When bcc elemental potassium is calculated with WC, the DOS near E$_F$ (about ±0.4 eV) is 0.695 states/eV per atom.
When a sheet of Sn2SSe3 (Pm) (1 layer) is calculated with PBE0@PBE, the theoretical E$_g$^dir is 2.246 eV.
We ran DFT-LDA on Si substituting for Pb (SiPb) in fluorite-type plumbous fluoride (1 in 8) (remark: doubtful: it includes the strain energy of another functional's geometry) and found that its substitution energy E$_{sub}$ is 1.35 eV.
When a (10-11) slab of rhombohedral GeP$_3$ (germanium triphosphide) (R-3m) (10.3 Å film) is calculated with GGA-PBEsol, the theoretical E$_{gap}$ is 0.00 eV.